crystal & symmetry & system & measured & functional & calculated band gap E_g [eV] \\
\hline
orthorhombic AgGaSeTe & I2_12_12_1 & - & - & mTASK & 1.37 \\
monoclinic Cu4Zr2Se3S3 & Cm & - & - & GGA-PBEsol & 0.23 \\
trigonal AlPSiS & P3m1 & - & - & vdW-DF3-opt1 & 0.84 \\
orthorhombic Mg2SiO4 & Cmc2_1 & (001) plane strained biaxially by -1.2% & unstrained Mg2SiO4 (forsterite, Pnma): band gap 8.4 eV (single crystal) & r²SCAN & 5.89 \\